Computed values

ωB97X-D3(BJ) predicts that gaseous MnMe(CO)3⁻ (doublet, anion of: tricarbonyl(methyl)manganese) has a lowest CO ligand spin population (Hirshfeld) of -0.05 and a max. Hirshfeld spin population per carbonyl ligand of 0.06.
ωB97X-D3(BJ) predicts that gaseous MoCl2(CO)3⁺ (doublet, cation of: tricarbonyldichloromolybdenum) has a lowest CO ligand spin population (Hirshfeld) of -0.01 and a max. Hirshfeld spin population per carbonyl ligand of 0.04.
ωB97X-D3(BJ) predicts that gaseous Rh(SiH3)(CO)4⁺ (doublet, cation of: tetracarbonyl(silyl)rhodium) has a lowest CO ligand spin population (Hirshfeld) of 0.03 and a max. Hirshfeld spin population per carbonyl ligand of 0.09.
ωB97X-D3(BJ) gives gaseous IrCl(CO)3⁻ (doublet, anion of: tricarbonylchloroiridium) a lowest CO ligand spin population (Hirshfeld) of 0.11 and a max. Hirshfeld spin population per carbonyl ligand of 0.32.